- Ba1 Nb2 O11 V2 [R-3m, no. 166]: GLLB-SC calculated ΔE_g (smallest vertical gap minus band gap, GLLB-SC) 0.00 eV
- wolframite InTaO4 [P2/c]: GLLB-SC calculated ΔE_g (smallest vertical gap minus band gap, GLLB-SC) 0.12 eV
- Cs2HfF6 [P-3m1]: GLLB-SC calculated ΔE_g (smallest vertical gap minus band gap, GLLB-SC) 0.00 eV
- C1 N2 Zn1 [I-42d, no. 122]: GLLB-SC calculated ΔE_g (smallest vertical gap minus band gap, GLLB-SC) 0.37 eV
- K3As2Te4 [P21/c]: GLLB-SC calculated ΔE_g (smallest vertical gap minus band gap, GLLB-SC) 0.09 eV
- Cu2Ga2Se3S [C2]: GLLB-SC calculated ΔE_g (smallest vertical gap minus band gap, GLLB-SC) 0.00 eV
- Ba1 F8 In2 [C2/m, no. 12]: GLLB-SC calculated ΔE_g (smallest vertical gap minus band gap, GLLB-SC) 0.00 eV
- C2 O6 Ti1 [Pa-3, no. 205]: GLLB-SC calculated ΔE_g (smallest vertical gap minus band gap, GLLB-SC) 0.00 eV
- KNaTeO3 [P-3]: GLLB-SC calculated ΔE_g (smallest vertical gap minus band gap, GLLB-SC) 0.24 eV